HCOOH(ad) → COOH(ad) + H(ad) on EtCp/Ru(0001) (EtCp precoverage 1.9 × 10¹⁴ cm⁻²), 1.59 nm² cell by harmonic transition-state theory on r2SCAN+rVV10//rev-vdW-DF2 (remark: the same calculation in rev-vdW-DF2 missed its lab check on clean surfaces' barriers; any barrier to entering the layer is left out) => log10 of the reaction probability per collision from the gas (300 °C, if the layer doesn't block it) 0.0
reaction MoCp(CO)2(NO)* → Mo(CO)2(NO)* + (Cp)* on Mo(110) precovered with 1.7 (Cp) per nm², 1.75 nm² cell by harmonic transition-state theory on r2SCAN+rVV10//rev-vdW-DF2 (remark: the same calculation in rev-vdW-DF2 missed its lab check on clean surfaces' barriers; the barrier may be too high, as the path starts above the reactants' lowest state; may be too fast, as any rise to the separated fragments isn't counted) => log10 of the reaction probability per collision from the gas (300 °C, if the layer doesn't block it) 0.0